Simulation summary

We ran DFT-r2SCAN on CuPt-ordered In2PAs [R3m] (+0.5% uniaxial strain along [0001]) (remark: without LO-TO splitting) and found that its top optical phonon is 302 cm⁻¹.

We ran PET-OMat-S (machine-learned potential) on rhombohedral Cu2NiWO6 [R3, No. 146] (remark: without LO-TO splitting) and found that its top optical phonon is 735 cm⁻¹.

We ran PET-MAD-S 1.6 (machine-learned potential) on In4B4As3Bi5 [Pmm2] (remark: doubtful: it relaxed to a cell whose proportions differ from the given one's by over 8%; without LO-TO splitting) and found that its top optical phonon is 545 cm⁻¹.

When cubic Cu2PdSn [Fm-3m, No. 225] is calculated with DFT-PBEsol (remark: without LO-TO splitting), the top optical phonon is 190 cm⁻¹.